Calculated properties

Crystal, Case, Method, Mean Born effective charge of Nb [e], Mean Born effective charge of Zr [e], Mean Born effective charge of Ca [e], Mean Born effective charge of O [e]
"ZrO2:Ca,Nb (6.25 and 12.5 cat%, respectively) in the monoclinic P21/c phase", "cell and ions relaxed to zero stress, single Zr26Nb4Ca2O64 SQS cell", r2SCAN+rVV10, 6.16, 5.35, 2.57, -2.64